Within LDA, Ga3Al3PSb5 (P3m1) is found to have a V/N of 27 A^3/atom. NdAu2Ge2 (I4/mmm) (keeping the NdAu2Si2 lattice) was studied in PBEsol, where its average nearest-neighbor distance ⟨d_NN⟩ equals 2.600 angstrom and its mean distance d_avg of the 5 nearest atoms from the Ge site equals 2.499 angstrom. Within LDA, ZrPtP2Br2 (Pm) (remark: doubtful: it includes the strain energy of another functional's geometry) is found to have a formation energy per atom of -0.6 eV/atom. CoPdNi2 (Pmm2) was studied in PET-OMat-S (machine-learned potential) (remark: without LO-TO splitting), where its maximum zone-center phonon frequency (no LO-TO splitting) equals 262 1/cm. VNbCN (P3m1) ((0001) biaxial strain, ε = -1.5%) was studied in SCAN, where its V/N equals 10 A^3/atom. Within PET-OMAD-S+D3(BJ) (machine-learned potential), Cd3STe2 (P3m1) is found to have a G_H of 14.11 GPa, a Hill Young's modulus E_H of 38.67 GPa, an elastic tensor component C11 of 72.76 GPa, an elastic tensor component C12 of 38.84 GPa, an elastic tensor component C13 of 36.08 GPa and an elastic tensor component C33 of 80.04 GPa. Within PBEsol, YGaAlN3 (Imm2) is found to have an average electron effective mass of 0.20 m_e. Within r²SCAN, WGeSi2O8 (Pmmm) is found to have a ρ_calc of 6.649 g/cm³, an average nearest-neighbor distance ⟨d_NN⟩ of 1.817 angstrom, a cell parameter a of 2.732 angstrom, a lattice constant b of 6.236 angstrom, a c of 6.460 angstrom and a mean distance d_avg of the 6 nearest atoms from the W site of 1.989 angstrom.